{"formula": "(11-20) La2AuZnSi2 surface", "sg": "P-6m2", "case": "6.4 Å film", "xc": "r²SCAN+SOC", "E_surf [J m⁻²]": 1.30}
{"formula": "SnSbTe3", "sg": "P21/m", "case": "2D form, 2 layers", "xc": "rVV10", "cleavage energy E_cl [J m⁻²]": 0.47}
{"formula": "(001) NaCl-type cerium monoxide surface", "case": "12.3 Å film", "xc": "SCAN+rVV10", "E_surf [J m⁻²]": 1.40}
{"formula": "SrAg2Te2", "sg": "P-3m1", "case": "(10-11) surface, 14.2 Å film", "xc": "r²SCAN+SOC", "remark": "doubtful: it includes the strain energy of another functional's geometry", "E_surf [J m⁻²]": 0.22}